Simulation summary

formula & space group & case & method & remark & result \\
\hline
gas-phase reaction SnMe4 → SnMe3 + Me & - & - & ωB97M(2)//PBE0-D3(BJ) & - & bond dissociation enthalpy at 298 K 298.9 kJ/mol \\
Pb at the fcc Au Σ9 (221)[1-10] symmetric tilt GB & - & solute replacing Au at 4.0 Å from the GB plane, coverage of 1 atom per 0.77 nm² & r²SCAN & this method missed its lab check & segregation energy from a substitutional site in bulk Au (negative if bound) -0.20 eV \\
silicon-rich hydrogenated amorphous silicon nitride (SiN:H) with 13% H (modelled as Si52N56H16) & - & reaction Si-Si + H2O → Si-OH + H-Si of one molecule with one Si-Si bond, at one 2.58 Å bond picked as typical, with the attacked Si bonded to 3 N and 1 Si, and the leaving Si to 3 N and 1 Si at angles of 100°, 117° and 123° to the bond & rev-vdW-DF2 on r2SCAN+rVV10 geometries & not checked against measurements; the glass is a bond-switching model & energy of the molecule beside the bond before it reacts (relative to the free gas and the empty glass) 0.27 eV \\
oxygen vacancy (V_O) close to the interface between amorphous Al2O3 and amorphous SiO2 & - & depth 0.5 Å from interface 2 into amorphous Al2O3, site bonded to 3 Al, E_F at VBM(a-Al2O3), relative to gas-phase O2 molecules & HISS & one site in one model; includes a wider rearrangement of the stack; not converged with the cell's size; a lower structure may be missing; not checked against measurements & formation energy (charge +2) -1.97 eV \\
gas-phase reaction Sb(NMe2)3 + NH3 → Sb(NH2)(NMe2)2 + HNMe2 & - & - & transition-state theory on PBE0-D3(BJ) & not checked against measurements; the barrier from the reactants' complex may be much higher & log10 of the rate per molecule in s⁻¹ under 100 Pa of the co-reactant (200 °C) -5.2; log10 of the rate per molecule in s⁻¹ under 100 Pa of the co-reactant (300 °C) -3.8; log10 of the rate per molecule in s⁻¹ under 100 Pa of the co-reactant (400 °C) -2.9 \\
fully H-covered 4H-SiC(0001) (one adatom on each surface Si site) & - & O atom (in HO2; bonded to O, and to Si of the surface; accepting an H bond from O) of reacted O3 (split into OH (with H from the slab, on Si) and HO2 (with H from the slab, on Si)), adsorbate coverage of 1.02 per nm² & PBEsol ΔSCF on r2SCAN+rVV10 geometries & other products may be lower; less sure, as electrons probably drifted into a level that the hole pulls down & core-level O 1s binding energy (from the vacuum level of the adsorbate-free surface, calibrated to one measured line) 538.20 eV \\
pristine TiN(100) & - & reaction RuO4 → RuO3* + O* at a full inhibitor layer of butylphosphonic acid (bound by BuPO3H2 → PC4H10O3* + ½ H2; 5.6 per nm²), less one molecule per cell,, slab cell with a surface area of 1.78 nm² & rev-vdW-DF2//r2SCAN+rVV10 & not checked against measurements; a surface atom is drawn up, over an unknown barrier; its electronic state is in doubt & reaction energy (from the separated reactants to the adsorbed products) -2.66 eV \\
polar Pca2₁ phase of ZrO2 with 6.25 cat.% Al and compensating vacancies on 1.56% of O sites & - & (001) film, 0% epitaxial strain, one Zr30Al2O63 SQS supercell & r²SCAN & not checked against measurements & lattice constant a 5.276 Å; lattice constant b 5.054 Å; lattice constant c 5.082 Å \\
aqueous conversion of [NbO(C6H5O2)(OH)2(H2O)] (distorted octahedral, singlet, ligand bound by 1 phenolic O and 1 phenolic OH, protonated at coordinated phenolic O) to [NbO(C6H5O2)(OH)2(H2O)2] (octahedral, singlet, ligand bound by 1 phenolic O, protonated at phenolic O) & - & balanced by liquid water; ligand, in any protonation state: catecholate & ωB97M-V/SMD//B3LYP-D4 with no outer waters & not checked against measurements & standard Gibbs energy change at 25 °C 8.8 kJ/mol \\
aminated monoclinic HfO2(001), with 3.8 bridging NH2 and 3.8 bridging OH per nm² & - & etch step *Hf + *OH + HF(g) + NH3(g) → *Hf-F + H2O(g) + NH3(g) (HF turning OH into H2O, with NH3 as the proton's relay), A = 1.06 nm² per surface cell & ωB97M-V//r2SCAN+rVV10 & not checked against measurements; other bonds change too; the surface is metastable, as it has a lower form & reaction energy (from the separated reactants to the separated products) -0.29 eV; reaction energy (from the separated reactants to the adsorbed products, before desorption) -1.86 eV; desorption energy of both gaseous products 1.57 eV \\
YRu2Si2 & I4/mmm & r2SCAN-relaxed structure & r2SCAN with spin–orbit coupling + Boltzmann transport with a constant mean free path & not checked against measurements & transverse orbital magnetoresistance Δρ/ρ (averaged over three axes, with field times mean free path at 100 T nm) 0.35 %; transverse orbital magnetoresistance Δρ/ρ (averaged over three axes, with field times mean free path at 1000 T nm) 16 %; longitudinal orbital magnetoresistance Δρ/ρ (averaged over three axes, with field times mean free path at 100 T nm) 0.13 %; longitudinal orbital magnetoresistance Δρ/ρ (averaged over three axes, with field times mean free path at 1000 T nm) 6.3 % \\
amorphous InGaZnO4 (a-InGaZnO4) & - & O atom (bonded to 2 Ga and 1 Zn; 3.50 Å from the defect) at an O vacancy holding one H (charge +1; as H on metal; the missing O was bonded to 2 In, 1 Ga and 1 Zn; nearest metals Ga at 1.7 Å, In at 2.4 Å, Zn at 2.6 Å, In at 2.8 Å and Zn at 3.2 Å) & r²SCAN & not checked against measurements; a learned potential made the glass; without the cell's charged background, about 0.2 eV higher per unit of positive charge; with the core hole its sign may differ & initial-state O 1s binding-energy shift (relative to its element's mean in the defect-free film) 0.19 eV; initial-state O 1s binding-energy shift (relative to the same atom without the defect) 0.12 eV \\
elementary step PF2* + * → PF* + F* on CoSi2(111) with Si termination & - & - & rev-vdW-DF2 & - & P-F distance in the transition state (breaking bond) 1.76 Å; magnitude of the transition state's imaginary frequency (rigid slab) 111 cm-1; net Bader charge on the adsorbate in the transition state -0.39 e; zero-point correction to the forward barrier -0.05 eV \\
P + Hf system (two neutral atoms in free space) & - & collision: head-on, energy: CM frame, electronic state: lowest found & scalar-relativistic ωB97M-V & not checked against measurements; lacks spin-orbit coupling, which matters here & distance of closest approach (at 1 eV) 1.735 Å; distance of closest approach (at 3 eV) 1.672 Å; distance of closest approach (at 10 eV) 1.524 Å; distance of closest approach (at 30 eV) 1.310 Å; distance of closest approach (at 100 eV) 1.041 Å; distance of closest approach (at 300 eV) 0.801 Å \\
La in place of Hf at the 180° domain wall on (110) in polar orthorhombic (Pca21) Hf0.5Zr0.5O2 & - & with the tetragonal pattern reversed and the polar layers in register, cations ordered in planes that alternate along c, charge -1, defect at (0.5, 0.5, 0) of the non-polar parent's cell, one defect per 74 Å² of wall & HSE06 on r2SCAN+rVV10 geometries & not checked against measurements; uncorrected for its images' field, which can attract the wall & binding energy to the wall (positive if they attract) 0.331 eV; size of its energy difference between the two domains 0.000 eV \\
4H polytype of SiC (P6₃mc) in which arsenic occupies 1.56% of the silicon sites (7.6×10²⁰ dopants per cm³) & - & uncharged dopants in a regular array, each on a quasi-cubic site next to 4 carbon atoms, r2SCAN lattice as before doping, 3m symmetry at the dopant, SOC ignored & TASK on r2SCAN geometries & not checked against measurements; another form is close in energy, and other methods may prefer it & dopant scattering potential for electrons (rms matrix element times cell volume, between states 1.18 Å⁻¹ apart and 0.00 eV from the band edge) 28 eV Å³ \\
bond scission of adsorbed SiHCl3 that gives SiCl3* and H* on rhodium (211) & - & - & rev-vdW-DF2 & it probably has a faster way to split; further bonds break past the saddle & Si-H distance in the transition state (breaking bond) 1.59 Å; magnitude of the transition state's imaginary frequency (rigid slab) 108 cm-1; net Bader charge on the adsorbate in the transition state -0.07 e; zero-point correction to the forward barrier -0.08 eV \\
lone Cu adatom on otherwise adsorbate-free α-Al2O3(0001) & - & - & transition-state theory on r2SCAN+rVV10 & this method missed its lab check on barriers & rate per path of hopping in the easiest direction (25 °C) 1.3e+08 s⁻¹; rate per path of hopping in the easiest direction (100 °C) 9e+08 s⁻¹; rate per path of hopping in the easiest direction (250 °C) 8e+09 s⁻¹; rate per path of hopping in the easiest direction (400 °C) 2.7e+10 s⁻¹ \\
P21/c ZrO2 with 6.25% of the cations replaced by Gd, charge-balanced by O vacancies at 1.56% site concentration & - & epitaxially strained to the (001) plane of the polar phase at -2% biaxial strain, in its own lowest-energy orientation, single Zr30Gd2O63 SQS & r2SCAN+rVV10 & - & effective coordination number of Gd 6.7; mean bond length of Gd 2.275 Å; effective coordination number of Zr 6.5; mean bond length of Zr 2.119 Å; effective coordination number of O 3.3; mean bond length of O 2.125 Å \\
unsaturated bond on a Si atom bonded to three O atoms, close to the interface of SiO2 on Si0.75Ge0.25(110) strained to match Si & - & 4.3 Å into the amorphous SiO2 from interface 2, total charge 0, reaction: Si• + NH3 → Si-NH2 + H & LC-ωPBE & one path at one site in one model; the bonds that change differ from those named; an end point may not be fully relaxed; not checked against measurements & energy of the transition state relative to the neutral dangling bond alone and NH3 in the gas 0.49 eV \\
one Na atom on free-standing graphene with a divacancy whose 4 rim atoms are alternately substituted by N and O & - & - & RPBE on r2SCAN+rVV10 geometries & the same calculation in r2SCAN+rVV10 missed its lab check & binding energy (at its deepest site, against the free atom, positive if bound) 2.03 eV; energy relative to the free atom (at the transition state for passing through) -0.77 eV; energy relative to an adatom on the pristine sheet (at its deepest site) -1.59 eV; energy relative to an adatom on the pristine sheet (at the transition state for passing through) -0.33 eV \\
β-Si3N4 & P63/m & interstitial nitrogen (N_i), charge +2, spin 1/2, about Cs symmetry, nucleus: N with 1 N at 1.17 Å and 2 Si at 1.94 Å, part of the defect, 1.17 Å from the atom with the most spin & r2SCAN on HSE06 geometries & in a test radical the isotropic part was over 25% off the all-electron value & isotropic ¹⁴N hyperfine coupling a -3.44 MHz; axial ¹⁴N hyperfine coupling b (A∥ = a + 2b) 9.33 MHz \\
PdSi & Pnma & Pd-Si divacancy & RPBE + transition-state theory with r2SCAN vibrations & the same calculation in r2SCAN missed its lab check on diffusion in compounds; a lower path may exist & log10 of the defect's own diffusion coefficient in cm²/s at 300 °C (along b) -8.4 \\
Mo + Pt system (two neutral atoms in free space) & - & lowest-energy electronic solution found, vs. two non-interacting atoms & scalar-relativistic r2SCAN & not checked against measurements & interaction energy (0.8 Å apart) 682.6 eV; interaction energy (0.9 Å apart) 405.5 eV; interaction energy (1 Å apart) 244.6 eV \\
BaSnO3 with the perovskite structure & - & (111) layer biaxially strained by +2%, R-3m space group & DD-PBE0 on r2SCAN+rVV10 geometries & not checked against measurements; functionals give different space groups & calculated band gap 2.36 eV \\
gas-phase dissociative electron attachment e⁻ + SiF2(OtBu) → SiF(OtBu)⁻ + F & - & - & B2GP-PLYP-D3(BJ)//ωB97X-D3(BJ) & not checked against measurements & thermochemical threshold energy at 0 K 4.66 eV \\
the reaction BCl* → B* + Cl* on Mo(110) & - & - & optB88-vdW//rev-vdW-DF2 & not checked against measurements & reaction energy (each species adsorbed separately) -0.68 eV \\
BHN(C(CH3)(NCH3))(CH3)* → Me-amd* + BH* on the Ru(0001) surface & - & Me-amd: N,N'-dimethylacetamidinate & rev-vdW-DF2 & not checked against measurements & reaction energy (each species adsorbed separately) 0.70 eV \\
B1-MgO/B1-BeO (110) superlattice & - & 2 and 1 cation planes in turn, stress-free, space group P21/m, pseudocubic axes a ≤ b, single domain at 0 K and fixed strain & r2SCAN+rVV10 with PBEsol's Born charges and ε∞ & not checked against measurements; r2SCAN+rVV10 misses the rise in permittivity seen in real (Be,Mg)O films & mean static permittivity 8.86; static permittivity normal to the layers 7.48; static permittivity along a 8.07; static permittivity along b 8.07; static permittivity along c 10.4 \\
O-precovered W(110) (θ = 0.5 ML, threefold hollows, 2×1 structure) & - & reaction aniline → NHPh* + H* (by N-H scission, with the H going to the surface's O), slab cell with a surface area of 1.13 nm² & r2SCAN+rVV10 & - & Bader charge of the reacting W atom at the transition state 0.38 e; Bader charge of the reacting O atom at the transition state -1.20 e; Bader charge of the reacting N atom at the transition state -1.26 e; Bader charge of the reacting H atom at the transition state 0.60 e \\
non-crystalline In–Ga–Zn oxide with [In]:[Ga]:[Zn] = 1:3:2 & - & O atom (bonded to 1 In and 2 Ga; 3.77 Å from the defect) at interstitial H (charge -1; as H on metal; nearest metals Ga at 1.6 Å, Zn at 1.8 Å, Ga at 3.0 Å, Ga at 3.3 Å and Zn at 3.4 Å) & HSE06 on r2SCAN geometries & such values missed their lab check; a learned potential made the glass; usually not the lowest form at this charge & quadrupole coupling C_Q of ¹⁷O 5.39 MHz \\
the gas-phase dissociative electron attachment e⁻ + GeBr3I → GeBr3 + I⁻ & - & - & CCSD(T)//ωB97X-D3(BJ) & not checked against measurements & thermochemical threshold energy at 0 K -0.53 eV \\